Simulation summary

formula & space group & theory & longitudinal wave velocity of the polycrystalline aggregate [km/s] & v$_t$ (polycrystal) [km/s] & Debye characteristic temperature from elastic data [K] \\
\hline
Al$_4$In$_2$N$_5$As & P1, #1 & MACE-MPA-0 (machine-learned potential) & 6.886 & 3.684 & 510.8 \\